Calculated properties

* BaZnInGa2 (Imm2): GGA-PBEsol bulk modulus 51 GPa
* RuPd3Pt2Si3 (Amm2): r²SCAN bulk modulus 201 GPa
* AsOF (P2_1), started as P21: rev-vdW-DF2 bulk modulus 15 GPa
* Pb3Se4 (Pbam): MACE-MPA-0 (machine-learned potential) bulk modulus 16 GPa
* CoCu3Ni3 (Imm2): PET-OMat-S (machine-learned potential) bulk modulus 175 GPa
* SrPt2GaAl (I-4m2): GGA-PBEsol bulk modulus 103 GPa
* ordered In0.5Al0.5P0.5As0.5 (P3m1), on the lattice of InAlPSb: GGA-PBEsol bulk modulus 39 GPa
* Cu2ZnIn2Se5 (Cm): MACE-MPA-0+D3(BJ) (machine-learned potential) bulk modulus 61 GPa
* Ba2Lu2S5 (Ima2): SevenNet-0 (machine-learned potential) bulk modulus 43 GPa
* CuIn3As2Se2 (P-4m2): r²SCAN bulk modulus 58 GPa
* TaNbW2Si4C8 (Cm): PET-OMAD-S (machine-learned potential) bulk modulus 216 GPa
* In5N2As2Sb (Cm): PET-MAD-S 1.6 (machine-learned potential) bulk modulus 72 GPa
* MnN (manganese mononitride) (I4/mmm): GGA-PBEsol bulk modulus 227 GPa
* Cs2SrTe2 (Ibam): PET-OMAD-S+D3(BJ) (machine-learned potential) bulk modulus 14 GPa
* TiNiAl6 (C2): MACE-MPA-0 (machine-learned potential) bulk modulus 118 GPa
* Ir21B6Sn2 (Fm-3m): MACE-MPA-0 (machine-learned potential) bulk modulus 315 GPa
* Au2InBi3 (P4/mmm): PET-OMAD-S (machine-learned potential) bulk modulus 66 GPa
* PuGa (R-3m): GGA-PBEsol (remark: not the ground state) bulk modulus 66 GPa
* BeMn2Se2Te (P3m1): r²SCAN (remark: not the ground state) bulk modulus 55 GPa
* B4N3P (Amm2): GFN1-xTB (tight binding) bulk modulus 287 GPa
* Z-phase TaCrN (P4/nmm): PET-OMat-S (machine-learned potential) bulk modulus 303 GPa
* KTlBiH (P3m1), on the lattice of KInBiH: r²SCAN bulk modulus 21 GPa
* In4AlP3Sb2 (Imm2): GGA-PBEsol bulk modulus 58 GPa
* BaMnAs2O8 (C2/m): MACE-MPA-0 (machine-learned potential) bulk modulus 56 GPa